We ran DFT-r2SCAN on cubic NbVMn4 [F-43m] and found that its bulk modulus is 98 GPa.
We ran DFT-r2SCAN on a (201)-oriented triclinic Mn2Fe5 surface [P-1] and found that its surface energy is 2.2 J/m².